| formula | symmetry | case | functional | remark | result |
|---|---|---|---|---|---|
| Na<sub>2</sub>MgSbI | P4/nmm | - | HSE06 with spin-orbit coupling | - | theoretical bandgap 1.60 eV |
| RbK3AcBi3S8 | R32 | no spin | r²SCAN+rVV10 | - | V/N 28.4 Å^3/atom |
| CaNdTl<sub>2</sub> | P4/mmm | - | BEEF-vdW | - | V/N 30.7 Å^3/atom |
| LiZn2InSeS3 | Pmn21 | (110) surface | band alignment in G0W0 (on r²SCAN's bands) | - | G0W0 ionization potential of the most stable surface 7.15 eV; EA (G0W0) 3.72 eV |
| scheelite-type HfSiO<sub>4</sub> | I4<sub>1</sub>/a | neon interstitial | the study of a defect (r²SCAN, against HSE06's band edges) | - | defect formation energy at mid-gap under the most favorable growth conditions 5.01 eV; interstitial E<sub>f</sub> at E<sub>F</sub> = E<sub>g</sub>/2 (elemental chemical potential) 5.01 eV |
| CuZn<sub>19</sub>SnGe<sub>19</sub>N<sub>40</sub> | P1 | - | r2SCAN meta-GGA | the magnetic order is undecided | largest atom-resolved magnetic moment 0.54 μB |
| Be<sub>2</sub>Si<sub>2</sub>C<sub>3</sub> | I-4m2 | - | G0W0 from r²SCAN | - | smallest direct bandgap in single-shot GW (G₀W₀) with spin–orbit effects 1.49 eV; theoretical energy of the minimum direct gap above E<sub>g</sub> in G₀W₀ with SO coupling 0.05 eV |
| LuHf<sub>2</sub>ON<sub>3</sub> | Cmcm | - | r2SCAN meta-GGA | - | E<sub>form</sub> -2.38 eV/atom |
| NiAs-type CuSn(11-21) surface | - | - | r2SCAN meta-GGA | - | E<sub>surf</sub> 0.90 J m-2 |
| UHf<sub>3</sub>C<sub>4</sub> | Cmmm | - | r2SCAN meta-GGA | - | B<sub>0</sub> 231 GPa |
| AgCuMgSiS<sub>4</sub>(110) surface | I-4 | - | the study of adsorption in HSE06+D4 (starting from r²SCAN's structures) | - | E<sub>ads</sub> of CO (HSE06+D4) -0.75 eV |
| KAg<sub>23</sub>Ni<sub>7</sub>InF<sub>48</sub> | P1 | - | r²SCAN+U | - | shear modulus 13 GPa; E-modulus 38 GPa |